- initially bare Cu(111), then modified (added S: 13.7 per nm²), recoil ejection of S from the surface, kick along the outward normal to the S atom, which has 4 S-Cu bonds to the surface and is outermost, 0.66 nm² cell at 0 K, one trajectory after a recoil of 7.492 eV: r²SCAN molecular dynamics greatest force pulling the S back 4.16 eV/Å, rise of the S at the greatest force 1.07 Å, angle of its flight from the normal (as the S comes clear) 10 degrees, kinetic energy of its lateral motion (as the S comes clear) 0.01 eV, kinetic energy of the slab (as the S comes clear) 1.00 eV, largest displacement in the slab (as the S comes clear) 0.94 Å